Cu2Ni5Ru in P-6m2, hexagonal | SOGGA | average volume per atom: 11.1 Å3/atom
Sc5Ta4S in I4/mmm | HSE06 | average volume per atom: 21.1 Å3/atom
Li2MgY3S6 in C2/m | HSE06 | average volume per atom: 19.7 Å3/atom
Ni5Fe5Co2 in C2/m, monoclinic | PBEsol | average volume per atom: 10.8 Å3/atom